Simulation summary

Calculations on the gas-phase dissociative ionization e⁻ + TiCl(NMe2)2 → Ti(NMe2)2⁺ + Cl + 2 e⁻ with r2SCAN-D4//ωB97X-D3(BJ) (remark: not checked against measurements) yield a thermochemical threshold energy at 0 K of 10.90 eV. Calculations on niobium incorporated on the silicon sublattice in beta-silicon nitride (P63/m, no. 176) (net spin 2 μB at charge -1 and 1 μB at charge -2) with hybrid DFT (HSE06) (remark: such values missed their lab check) yield an emission width at 0 K (hole capture at charge -2) of 0.64 eV.